formula	space group	case	theory	remark	result
zinc-blende GaP	F-43m, cubic	rhodium-for-gallium substitution (RhGa), net spin 2 μB at charge 0 and 3 μB at charge -1, in a metastable form at charge 0	DFT-r2SCAN	such values missed their lab check	luminescence band width at 0 K for capture of an electron by the defect with charge 0 0.14 eV; luminescence band width at 0 K for capture of a hole by the defect with charge -1 0.13 eV
oxygen vacancy near the a-La2O3/a-SiO2 interface	-	6.0 Å into the amorphous SiO2 from interface 1, at a site bonded to 2 Si	DFT-HSE06	one site in one model; this method missed its lab check; includes rebonding	ΔQ = (Σ m_i ΔR_i²)^½ between charge states +2 and 0 13.9 amu^½ Å
the aqueous cleavage of the Ge-Ge bond of GeH(GeH3)(OH)-GeH3 (a cluster model of germanium) by water (helped by NH3)	-	3 further explicit waters, etchant at 1 mol/L, associative path	LC-ωPBE-D3(BJ)/SMD//B3LYP-D4	this method missed its lab check; the change with temperature is unreliable; ωB97M-V's barriers for Ge and SiGe are far above those from measured etch rates	common logarithm of the transition-state theory (TST) rate per bond per second in 1 molar etchant at 80 °C -6.3
cubic Y2O3	Ia-3	Ge on Y's site next to interstitial H, charge +1, spin 1/2, on the Y site with 6 O at a mean 2.28 Å, about C1 symmetry, nucleus: O with 3 Y at 2.23 to 2.25 Å, 2.59 Å from the atom with the most spin	DD-PBE0 on HSE06 geometries	this charge is never the stable one	¹⁷O A_iso -37.4 MHz; A_dip(¹⁷O) (A∥ = A_iso + 2A_dip) -12.1 MHz; ¹⁷O quadrupolar coupling constant C_Q -1.27 MHz; net spin within the atom's Voronoi cell 0.079 electrons
the reaction Ir(acac)3* → Ir(acac)2* + acac* on Ir(211) precovered with 5.5 H per nm²	-	1.82 nm² cell, acac: acetylacetonate	optB88-vdW//rev-vdW-DF2	the same calculation in rev-vdW-DF2 missed its lab check on clean surfaces' barriers; DFT didn't follow the whole path	forward activation barrier from the adsorbed reactant 1.21 eV
a 4-atom Co cluster on bare monoclinic WO3(001)	-	lowest form found, unreacted with the surface	rev-vdW-DF2	the same calculation in r2SCAN+rVV10 missed its lab check; may include a change of the surface itself; an atom lies within the surface; includes the cost of raising sunken adatoms to the surface	binding energy per atom relative to isolated adatoms (positive = bound) 0.07 eV; detachment energy of one atom to an isolated adatom 0.47 eV
alpha-Al2O3	R-3c, rhombohedral	defect pair of a lanthanum-for-aluminum substitution and a zinc-for-aluminum substitution (LaAl–ZnAl), charge 0, spin 1/2, about C1 symmetry, nucleus: Zn with 4 O at 1.88 to 2.06 Å, part of the defect, 2.43 Å from the atom with the most spin	DD-PBE0 on HSE06 geometries	-	zinc-67 nuclear quadrupole coupling constant (NQCC) 26.1 MHz; net spin within the atom's Voronoi cell -0.001 electrons
H2O2 on CO-precovered Mo(110) (12.5 CO/nm²)	-	1.12 nm² cell	rev-vdW-DF2	-	shortest O-Mo distance (adsorbate O, surface Mo) 2.29 Å; largest O-H bond length inside the adsorbate 1.01 Å; O–O bond length in the adsorbate 1.49 Å